Computed values

crystal & space group & functional & magnetic moment [μB per atom] \\
\hline
tetragonal Rb$_4$RhGeCl$_{12}$ & P4/mmm & r2SCAN+rVV10 & 0.00 \\